1. NaSbSe2 (space group C2/c, monoclinic): hybrid DFT (HSE06) calculated least direct gap 0.90 eV, calculated band gap with spin-orbit coupling 0.80 eV, calculated least direct gap with spin-orbit coupling 0.80 eV [experimental value: NaSbSe2 (Fm-3m): band gap = 1.3 eV (298 K, approximate)]
2. CaPd5Ga7 (space group Imm2, orthorhombic): DFT (r2SCAN) field gradient Vzz (Ca) -1.04 ×10²¹ V/m², field gradient's asymmetry (Ca) 0.84, quadrupole coupling size (Ca) 1.03 MHz, highest NQR line (Ca) 0.203 MHz
3. YZnAl (space group P63/mmc, hexagonal): DFT (r2SCAN) interband ε2 (0.5 eV) 30, interband ε2 (0.75 eV) 14, interband ε2 (1 eV) 15, interband ε2 (1.25 eV) 29, interband ε2 (1.5 eV) 20, interband ε2 (2 eV) 11
4. MnVO4 (space group C2/m, monoclinic): r2SCAN+U mean Bader charge (Mn) 1.89 e, mean Bader charge (V) 2.34 e, mean Bader charge (O) -1.06 e